Computed values

Crystal  Space group  Case  Method  Calculated lowest direct band-gap energy E<sub>dir</sub> [eV]
PbCd2ZnSe4  Cm  (010) surface, 6.4 Å film  HSEsol  2.304
Cs<sub>2</sub>BaCd<sub>2</sub>Se<sub>4</sub> (010) surface  C2/m  6.7 Å slab  HSE  1.248
MgGa2Te4  R-3m  -  HSE06+D3  0.689
HfGeO<sub>4</sub>  I4<sub>1</sub>/amd  -  HSE12s  6.709